DFT results

At the r²SCAN level, the Σ3 (110) twist grain boundary in fcc Au (remark: not checked against measurements) shows a work of separation of 1.72 J/m².